Calculated properties

When the O atom (of those within 4 Å) whose 1s level changes most at interstitial H (charge -1) in amorphous In-Ga oxide (In:Ga = 3:1) is calculated with LAK ΔSCF on r2SCAN geometries (remark: not checked against measurements; a learned potential made the glass; some sites may ionize in a larger cell; some sites aren't minima in HSE06; some sites include a lasting rearrangement of the glass; most sites probably have a lower form), the 1-sigma scatter of the oxygen 1s core-electron binding energy shift (ΔCEBE) across 34 sites is 0.40 eV.
We ran LAK ΔSCF on r2SCAN geometries on a hydroxyl's O at an O vacancy holding two H (charge +2) in amorphous In-Ga-Zn oxide (In:Ga:Zn = 2:1:1) (remark: a learned potential made the glass; some sites include a lasting rearrangement of the glass) and found that its 1-sigma scatter of the oxygen 1s core-electron binding energy shift (ΔCEBE) across 8 sites is 0.36 eV.
We ran HSE06 ΔSCF on r2SCAN geometries on the O atom (of those within 4 Å) whose 1s level changes most at an O vacancy holding one H (charge +1) in amorphous Ga-Zn mixed oxide with a molar Ga-to-Zn ratio of 2:1 (remark: not checked against measurements; a learned potential made the glass; some sites include a lasting rearrangement of the glass) and found that its 1-sigma scatter of the oxygen 1s core-electron binding energy shift (ΔCEBE) across 25 sites is 0.59 eV.
We ran r2SCAN ΔSCF on the O atom (of those within 4 Å) whose 1s level changes most at an O vacancy (charge +2) in amorphous Ga-Zn oxide (Ga:Zn = 5:1) (remark: not checked against measurements; a learned potential made the glass; some sites include a lasting rearrangement of the glass) and found that its 1-sigma scatter of the oxygen 1s core-electron binding energy shift (ΔCEBE) across 35 sites is 0.48 eV.
We ran HSE06 ΔSCF on r2SCAN geometries on the O atom (of those within 4 Å) whose 1s level changes most at an O vacancy holding one H (charge +1) in amorphous Ga-Zn mixed oxide with a molar Ga-to-Zn ratio of 1:2 (remark: not checked against measurements; a learned potential made the glass; some sites include a lasting rearrangement of the glass) and found that its 1-sigma scatter of the oxygen 1s core-electron binding energy shift (ΔCEBE) across 21 sites is 0.36 eV.
When a hydroxyl's O at interstitial H (charge +1) in a-In–Ga–Zn–O with cation ratio In:Ga:Zn = 5:1:3 is calculated with HSE06 ΔSCF on r2SCAN geometries (remark: a learned potential made the glass; some sites aren't minima in HSE06; some sites include a lasting rearrangement of the glass), the 1-sigma scatter of the oxygen 1s core-electron binding energy shift (ΔCEBE) across 25 sites is 0.38 eV.
When the O atom (of those within 4 Å) whose 1s level changes most at an O vacancy (charge +2) in a-In–Ga–Zn–O with cation ratio In:Ga:Zn = 5:1:6 is calculated with r2SCAN ΔSCF (remark: not checked against measurements; a learned potential made the glass; some sites aren't minima in HSE06; some sites include a lasting rearrangement of the glass), the 1-sigma scatter of the oxygen 1s core-electron binding energy shift (ΔCEBE) across 28 sites is 0.46 eV.
When the O atom (of those within 4 Å) whose 1s level changes most at an O vacancy (charge +2) in InGaZnO4 in the amorphous state is calculated with r2SCAN ΔSCF (remark: not checked against measurements; a learned potential made the glass; some sites include a lasting rearrangement of the glass), the 1-sigma scatter of the oxygen 1s core-electron binding energy shift (ΔCEBE) across 71 sites is 0.38 eV.